With r2SCAN+rVV10, we obtain for the reaction C3H8(g) → CH(CH3)2* + H* (dissociative adsorption; CH(CH3)2 goes to the In atom and H to the N atom) at two bonded surface atoms (bare In and bare N) on clean InN(11-20) (1.40 nm² cell) (remark: the saddle covers only part of the step) a d(C–In) at the TS (bond formed) of 3.67 Å, a d(H–N) at the TS (bond formed) of 1.33 Å, a d(C–H) at the TS (bond cleaved) of 1.47 Å and a lower bound on the magnitude of the imaginary frequency at the transition state of 1453 1/cm.